First-principles data

RPBE run on cubic Ni2HgGe (Fm-3m) finished: formation energy = 0.21 eV atom⁻¹
optB88-vdW run on rhombohedral Ag2VNbO6 (R3) (remark: doubtful: it includes the strain energy of another functional's geometry) finished: formation energy = -1.97 eV atom⁻¹
DFT-LDA run on monoclinic Zn2SO4 (P2/c) finished: formation energy = -1.37 eV atom⁻¹
DFT (PBE) run on monoclinic HfZr2N3 (P2/m) finished: formation energy = -1.74 eV atom⁻¹
DFT (PBE) run on rhombohedral NbZrCN (R3m) finished: formation energy = -1.12 eV atom⁻¹
DFT (r2SCAN) run on monoclinic InCu7O4 (P2/m) (remark: doubtful: it includes the strain energy of another functional's geometry) finished: formation energy = -0.51 eV atom⁻¹
DFT (PBEsol) run on hexagonal AlSi3 (P-6m2) finished: formation energy = 0.28 eV atom⁻¹
DFT-LDA run on trigonal TiMoN2 (P3m1) (remark: doubtful: it includes the strain energy of another functional's geometry) finished: formation energy = -1.60 eV atom⁻¹
DFT (PBEsol) run on orthorhombic HfIrSi2 (Pmma) (remark: doubtful: it includes the strain energy of another functional's geometry) finished: formation energy = -0.59 eV atom⁻¹
RPBE run on monoclinic MgZn6O7 (Cm) (remark: doubtful: it includes the strain energy of another functional's geometry) finished: formation energy = -1.52 eV atom⁻¹
AM05 run on tetragonal Pb2InVO6 (P4/mmm) (remark: doubtful: it includes the strain energy of another functional's geometry) finished: formation energy = -1.48 eV atom⁻¹
BLYP run on orthorhombic IrWS (Pmn21) (remark: doubtful: it includes the strain energy of another functional's geometry) finished: formation energy = 0.10 eV atom⁻¹